First-principles data

| crystal | symmetry | method | theoretical minimum direct gap minus fundamental gap with the modified Becke–Johnson potential [eV] |
|---|---|---|---|
| Cs2CdGeTe4 | I-42m | mBJ | 0.37 |
| B20 RuGe | - | mBJ | 0.11 |